Calculated properties

compound & space group & case & method & remark & result \\
\hline
AgIn5 & - & (110) film, about 9 Å thick, with Zn for the outermost In & DFT (PBEsol) & - & mean distance to the closest neighbouring atom 2.649 angstrom; distance between the outermost atomic planes 7.050 angstrom; minimum distance d$_{min}$ from a substitution site to any atom in the rest of the slab 2.642 angstrom \\
Mg$_{6}$Hg$_{3}$Se$_{4}$S$_{2}$Te$_{3}$ & Cm, No. 8 & - & PET-OMat-S (machine-learned potential) & - & transverse acoustic velocity v$_{T}$ in polycrystalline form 1.773 km s⁻¹; θ$_{D}$^el 192.2 K \\
W$_{2}$B$_{3}$ & Imm2, No. 44 & (1 0 0) slab, 7.6 Å slab & r2SCAN meta-GGA & - & mean distance to the closest neighbouring atom 1.929 angstrom; slab thickness d between the centres of the outermost atoms 6.144 angstrom; minimum nearest-neighbour distance 1.668 angstrom \\
Nb3Ru4Ga & R-3m & neutral Nb vacancy (14-fold site), 32-atom cell, from the pure elements & PET-OMat-S (machine-learned potential) & - & formation enthalpy 1.17 eV \\
InAu$_{3}$Sb$_{2}$ & I4/mmm, No. 139 & (1 1 0) slab, 11.2 Å slab & HSE06 hybrid DFT & doubtful: it includes the strain energy of another functional's geometry & surface formation energy 0.38 J/m^2 \\
Al$_{2}$AgMgSr & Imm2, No. 44 & neutral missing Al atom ($\mathrm{V_{Al}}$) (5-fold site), 25 atoms per supercell, pure elements as reference & mBEEF & doubtful: it includes the strain energy of another functional's geometry & formation enthalpy 1.11 eV \\
LiNaK$_{2}$Te$_{2}$ & P$\bar{4}$m2, No. 115 & - & SCAN & - & calculated band-gap energy 2.78 eV \\
GaCuHf$_{4}$ & P4/mcc, No. 124 & (1 0 1) slab, 4.0 Å slab & HSE06 hybrid DFT & - & E$_{vac}$ − E$_{F}$ 3.69 eV \\
CuIr$_{2}$Sr$_{2}$Si$_{3}$ & Amm2, No. 38 & (0 1 0) slab, 4.2 Å slab & HSE06 hybrid DFT & - & N(E) within ~0.2 eV of E$_{F}$ 0.274 states/eV per atom \\
NbTaY$_{2}$N$_{4}$O$_{2}$ & Pm, No. 6 & - & LAK & - & calculated band-gap energy 2.77 eV \\
MoTa$_{3}$ & C2/m, No. 12 & - & N12 & - & N(E) within ~0.2 eV of E$_{F}$ 1.006 states/eV per atom \\
AuRhMg$_{2}$ & P4/mmm, No. 123 & (1 1 0) slab, 6.9 Å slab & r2SCAN meta-GGA & - & E$_{vac}$ − E$_{F}$ 4.24 eV \\